Simulation summary

Formula, Space group, Case, Method, Remark, Result
reaction Ni(tmeda)Cl* → Ni(tmeda)* + Cl* on Si-terminated NiSi2(111), -, tmeda: tetramethylethylenediamine, harmonic transition-state theory on RPBE//rev-vdW-DF2, -, "base-10 logarithm of the forward reaction rate constant in s⁻¹ at 200 °C 11.2; base-10 logarithm of the forward reaction rate constant in s⁻¹ at 300 °C 11.5; base-10 logarithm of the forward reaction rate constant in s⁻¹ at 400 °C 11.7; log10 of the reverse rate constant in s⁻¹ at 300 °C, per site at unit coverages 6.5"
a shorted capacitor of polar (Pca21) HfO2 (001) between Mo(110) electrodes, -, "8 cation planes thick, bcc Mo strained to fit the film, abrupt single-domain model, polarization counted from cubic fluorite, with 1/2 O removed for each outermost cation at its top interface, polarized away from the top interface", TASK on r2SCAN+rVV10 geometries, the same calculation in HSE06 missed its lab check, electron barrier Φe at the interface with negative bound polarization charge 2.15 eV; Φn (P pointing toward the interface) 3.00 eV; hole barrier height for polarization directed away from the interface 3.72 eV; hole injection barrier at the electrode to which the polarization points 2.87 eV
capture of a free electron by vapor-phase TaCl5(NH3) with dissociation to TaCl5⁻ + NH3, -, -, CCSD(T)//ωB97X-D3(BJ), not checked against measurements, thermochemical threshold Eth(0 K) -1.37 eV
La_Si near the interface of SiO2 with the polar (0001) and (000-1) faces of 4H-SiC, -, "0.9 Å into the 4H-SiC from interface 2, the C face, (000-1), of 4H-SiC against SiO2, at a site bonded to 4 C", r²SCAN, one site in one model; includes a wider rearrangement of the stack, (+1/0) charge transition level above the VBM of 4H-SiC 0.55 eV; (0/-1) charge transition level above the VBM of 4H-SiC 1.56 eV
"clean (010) face of orthorhombic NiSi (Pnma, shortest axis b)", -, "C atom (bonded to 3 H and C; one of 4 alike) of intact adsorbed Si(OEt)4, coverage 0.44 per nm²", r2SCAN+rVV10, "the thin slab distorts; the surface is metastable, as it has a lower form", interatomic distance between bonded C and H atoms 1.09 Å; internuclear distance of the carbon-carbon bond 1.51 Å; Δz above the uppermost heavy atom of the adsorbate-free surface 3.4 Å
CH3OH* → CH2OH* + H* on Mo(110) precovered with 7.1 CO/nm², -, 1.12 nm² cell, rev-vdW-DF2, not checked against measurements, energy of reaction with all species adsorbed separately 0.04 eV
hydroxylated (001) face of monoclinic-phase HfO2 bearing 7.6 bridging OH groups per square nanometer, -, "F atom (bonded to Si; F-Si 1.64 Å) of intact adsorbed SiF4, coverage 0.95 per nm²", r2SCAN ΔSCF on r2SCAN+rVV10 geometries, "its lab check passed, but had no case like this", BE(F 1s) relative to E_vac of the surface prior to adsorption (single-line experimental calibration) 690.68 eV
the reaction Ir(CO)3* → Ir(CO)2* + CO* on Ir(100), -, -, optB88-vdW//rev-vdW-DF2, this method puts whole depositions too far uphill, energy of reaction with all species adsorbed separately -0.30 eV
cristobalite-like germanium diselenide, "I-42d, #122", Co_Ge defect, r2SCAN+rVV10, -, "net atomic charge of Co from Bader analysis, defect charge state -2 0.75 e"
beta-silicon carbide, -, "Pt_Si defect, net spin 1 μB at charge +1 and 2 μB at charge 0", HISS, the spin is unsure, total mass-weighted distortion ΔQ (+1/0) 0.76 amu^½ Å; maximum atomic displacement between charge states +1 and 0 0.06 Å
a single Si adatom on V(110), -, -, PBEsol, not checked against measurements, adsorption energy relative to the free atom (negative = bound) -5.439 eV
a-InGaO (In:Ga = 1:1), -, "O atom (bonded to 1 In and 2 Ga; 2.08 Å from the defect) at an O vacancy holding two H (charge +2; as one H on metal and a hydroxyl; the missing O was bonded to 2 In and 1 Ga; nearest metals Ga at 1.8 Å, In at 2.3 Å, In at 2.9 Å, In at 3.7 Å and Ga at 3.7 Å)", HSE06 on r2SCAN geometries, "such values missed their lab check; a learned potential made the glass; the sign means little, as η is near 1", C_Q(¹⁷O) 3.67 MHz
α-cristobalite SiO2(101) surface with 4.9 single silanol groups per nm², -, "Si atom (in C4H12NO3Si; bonded to 2 H and N, and to O of the surface) of the adsorbed product of the step O-SiH2(NEt2)* + O3 → O-SiH2(NEtCHMe-OOOH)* (earlier: SiH2(NEt2)2 binds at O-H and loses NEt2 as HNEt2), coverage 0.61 per nm²", HSE06 ΔSCF on r2SCAN+rVV10 geometries, not checked against measurements; the product may have lower forms, shift in Si 2p3/2 binding energy from Si bonded to 2 H and 2 N in gas-phase SiH2(NEt2)2 1.12 eV
dissociation of adsorbed Al(CH3CH(CH2)CH3) into adsorbed Al and adsorbed CH3CH(CH2)CH3 on the Al-terminated Ni2Al3(10-11) surface, -, -, rev-vdW-DF2, this method missed its lab check, forward activation barrier from the adsorbed reactant 0.86 eV
amorphous In-Ga-Zn-O (In:Ga:Zn = 3:1:1), -, O atom (of those within 4 Å) whose 1s level changes most at an O vacancy (charge 0), r2SCAN with half a core hole, such values missed their lab check; a learned potential made the glass; some sites may ionize in a larger cell; some sites aren't minima in HSE06; some sites include a lasting rearrangement of the glass, "1σ dispersion of the change in X-ray absorption centroid position at the oxygen K edge over 31 sites 0.23 eV; ⟨ΔE_centroid⟩ (O K-edge XAS, same atom with defect minus without, mean over the 3 sites bonded to 2 In and 1 Ga) -0.04 eV; site-matched ΔEc of the O K edge relative to the pristine host, averaged over 3 sites bonded to 2 In, 1 Ga and 1 Zn -0.23 eV; site-matched ΔEc of the O K edge relative to the pristine host, averaged over 6 sites bonded to 3 In -0.24 eV; ⟨ΔE_centroid⟩ (O K-edge XAS, same atom with defect minus without, mean over the 4 sites bonded to 3 In and 1 Ga) -0.36 eV; site-matched ΔEc of the O K edge relative to the pristine host, averaged over 3 sites bonded to 1 In, 1 Ga and 2 Zn -0.10 eV"
amorphous In-Ga-Zn-O (In:Ga:Zn = 1:3:2), -, "O atom (bonded to 3 Ga; 2.97 Å from the defect) at an O vacancy holding one H (charge +1; as H on metal; the missing O was bonded to 1 Ga and 3 Zn; nearest metals Zn at 1.9 Å, Zn at 1.9 Å, Ga at 2.4 Å, Zn at 3.0 Å and Ga at 3.4 Å)", r²SCAN, "not checked against measurements; a learned potential made the glass; without the cell's charged background, about 0.2 eV higher per unit of positive charge; with the core hole its sign may differ", "initial-state contribution to the O 1s binding energy shift from the average over O atoms in the defect-free film 0.12 eV; O 1s binding energy shift without final-state effects, relative to the same atom in the absence of the defect 0.47 eV"
β-gallium(III) oxide, "C2/m, #12", "Cr_Ga defect, octahedral Ga site, neutral, 3 unpaired electrons", HSE06 (partly with r2SCAN force constants) + T-matrix, not checked against measurements; leaves out scattering by the defect's spin or reorientation, "minimum resonant phonon-scattering frequency, sharp or broad, from the phase shifts δ(ω) 5.2 THz"
intragranular diffusion of Re in bulk Ru, -, -, r²SCAN, this method missed its lab check, migration energy of the substitutional rhenium–ruthenium vacancy complex 2.46 eV
bare (0001) surface of α-Al2O3, -, "C atom (bonded to O and Co; C-O 1.14 Å, C-Co 1.78 Å; one of 3 alike) of intact adsorbed dicobalt hexacarbonyl tert-butylacetylene, coverage 0.73 per nm²", r2SCAN+rVV10, a bond of the surface opens, Δz above the uppermost heavy atom of the adsorbate-free surface 5.1 Å
pristine AlN (10-10) facet, -, "surface Al atom (bonded to 3 N, and to Cl of the adsorbate; 0.1 Å above the adsorbate-free surface's top heavy atom; one of 5 alike) beside reacted TaCl5 (split into Cl4Ta (on Al and N) and Cl (on Al)), coverage 1.08 per nm²", r2SCAN ΔSCF on r2SCAN+rVV10 geometries, "its lab check passed, but had no case like this; its calibration, in a metal, may not carry over; other products may be lower", BE(Al 2p3/2) relative to E_vac of the surface prior to adsorption (single-line experimental calibration) 78.63 eV
bixbyite indium(III) oxide, -, "Os_In defect, on the In site with 6 O neighbours at a mean 2.18 Å, net spin 2 μB at charge +3 and 3 μB at charge +2, in a metastable form at charge +3", r2SCAN + one-dimensional multiphonon theory with HSE06 coupling, "one charge would lose its carrier to a band; from an extrapolated curve; other routes probably dominate; such values missed their lab check badly, and real capture can be far faster", "electron trapping cross-section at room temperature, direct multiphonon mechanism, trap charge +3 before capture 3.9e-18 cm²"
one CO molecule on free-standing monolayer h-BN with a triangular nine-atom hole (six B and three N) whose 9 rim atoms each carry one H, -, in its well within the opening, r2SCAN+rVV10, -, mean in-plane outward displacement of the nearest N atoms from the guest (pore widening) 0.01 Å; mean in-plane outward displacement of the nearest H atoms from the guest (pore widening) 0.00 Å; mean in-plane outward displacement of the nearest B atoms from the guest (pore widening) 0.00 Å
amorphous phase of GeO2, -, "reaction Ge-O + HBr → Ge-Br + H-O of one molecule with one Ge-O bond, at one 1.76 Å bond picked as typical, with the attacked Ge bonded to 4 O, and the leaving O to 2 Ge at an angle of 116° to the bond", PBE0-D3(BJ) on r2SCAN+rVV10 geometries, a learned potential made the glass; the attacked bond doesn't fully break, calculated Γ-point band gap of the product supercell 4.85 eV
lithium fluoride (LiF), "Fm-3m, #225", "in shear on (111) along [11-2], other stresses relaxed", r²SCAN, -, d(Li–F) of the most stretched bond at shear strain γ = 17.5% 2.111 Å